SevenNet-0 (machine-learned potential) run on RuPt6Ni [P4/mmm], lattice fixed to that of RuIr6Ni finished: second-order elastic constant C44 = 127.5 GPa, Poisson's ratio (Voigt–Reuss–Hill average) = 0.401, polycrystalline P-wave velocity = 4.695 km/s, speed of sound (shear waves, polycrystal) = 1.905 km/s, Debye temperature from elastic constants = 265.9 K
PET-OMat-S (machine-learned potential) run on ZrMo3V2N6 [P3m1] finished: second-order elastic constant C44 = 234.6 GPa, Poisson's ratio (Voigt–Reuss–Hill average) = 0.230, polycrystalline P-wave velocity = 8.527 km/s, speed of sound (shear waves, polycrystal) = 5.053 km/s, Debye temperature from elastic constants = 773.8 K